Computed values

Task: estimate the RPBE-D3//r2SCAN+rVV10 result for InMe3 adsorbed on amorphous SiO2 with 4.1 OH per nm² (coverage 0.69 per nm², intact) (remark: the same calculation in r2SCAN+rVV10 missed its lab check; one small patch, and a learned potential made the glass; the surface is metastable, as it has a lower form).
Answer: E$_{ad}$ (negative values indicate attraction to the surface) -0.58 eV